Computed values

compound  system  theory  remark  harmonic wavenumber of the band's lowest mode [cm-1]  harmonic wavenumber of the band's highest mode [cm-1]  harmonic wavenumber (as seen by a field normal to the surface) [cm-1]  harmonic wavenumber (as seen by a field parallel to the surface) [cm-1]
a-SiO2 (4.1 OH/nm²)  band of the Si-O stretch of OH bonded to Si (mixed with the motion of the slab's own bonds; the lower in wavenumber of 2 such; 4 modes per cell) at the reacting site before the step O-H* + Hf(NEtMe)4 → O-Hf(NEtMe)3* + HNEtMe, 1.5 nm² cell  r²SCAN+rVV10  such values missed their lab check in r2SCAN+rVV10; one small patch, and a learned potential made the glass  917  998  992  952